Computed values

Ag6MnBr12 (space group R-3) was studied in r2SCAN+U+rVV10, where its electronic DOS at the Fermi energy equals 0.64 per eV per atom. Pt₂TiAl (space group C2/m, #12) was studied in DFT-r2SCAN, where its electronic DOS at the Fermi energy equals 0.35 per eV per atom. Within DFT-r2SCAN, SrBi₃Ru₄O₁₄ (space group C2, #5) is found to have an electronic DOS at the Fermi energy of 0.21 per eV per atom. Within DFT-r2SCAN, Ni₁₃Rh₂ (space group P1̄, #2) is found to have an electronic DOS at the Fermi energy of 1.01 per eV per atom. Within DFT-r2SCAN, ScAuZnGa (space group F4̄3m, #216) is found to have an electronic DOS at the Fermi energy of 0.27 per eV per atom. Within DFT-r2SCAN, Ti₂Mo₅ (space group R3̄m, #166) is found to have an electronic DOS at the Fermi energy of 0.74 per eV per atom. Within DFT-r2SCAN, Pd5Zn2Sb (space group Fmm2) is found to have an electronic DOS at the Fermi energy of 0.35 per eV per atom. Within r2SCAN+U, Cr₂ZrTaO₈ (space group Cmmm, #65) is found to have an electronic DOS at the Fermi energy of 0.26 per eV per atom. Within DFT-r2SCAN, V6CrGe (space group Amm2) is found to have an electronic DOS at the Fermi energy of 1.01 per eV per atom. AgMgIn4Se8 (space group R3m) was studied in r2SCAN+rVV10, where its electronic DOS at the Fermi energy equals 0.71 per eV per atom. Within DFT-r2SCAN, Nb₂NiGe (space group P2₁/m, #11) is found to have an electronic DOS at the Fermi energy of 0.79 per eV per atom. Within DFT-r2SCAN, Mn₂Al (space group I4/mmm, #139) is found to have an electronic DOS at the Fermi energy of 0.77 per eV per atom.